According to r2SCAN-L, Al2S3 in C2/m has a volume of 18.6 Å³/atom.

At the r2SCAN+D3(BJ)-ATM level, ZrHfGe in P4/nmm shows a volume of 19.5 Å³/atom.